First-principles data

compound; space group; theory; remark; energy of mixing from Hf2TiS2Se4 and Zr2TiS2Se4 in the C2/m structure [meV/atom]
HfS₂Se₄TiZr; Cm, monoclinic; optPBE-vdW; doubtful: the cell and its end members may not have kept one structure; 0.081